Computed values

Calculations on the (111) facet of MgGeTeO$_{6}$ (P4$_{2}$nm) with r2SCAN+rVV10 (remark: may be polar) yield a surface energy γ of 1.70 J/m^2.

Calculations on Co$_{2}$As$_{2}$O$_{5}$ (P-1) with r2SCAN+U yield an E$_{form}$ of -1.35 eV atom⁻¹.